DFT results

compound; space group; case; functional; remark; result
Nb2Cr2CN; P4mm; -1.5% uniaxial strain along [100]; r2SCAN; -; "unit-cell parameter c 7.320 Å; ρ 7.798 g/cm^3; average nearest-neighbor distance ⟨dNN⟩ 2.071 Å; minimum distance from C to its nearest neighbors 2.046 Å; maximum distance from C to its first-shell neighbors 2.290 Å; average Poisson strain 0.406 %"
trigonal HfN3VZr; No. 156; -; LDA; doubtful; DOS within ~0.2 eV of EF 0.500 states/eV per atom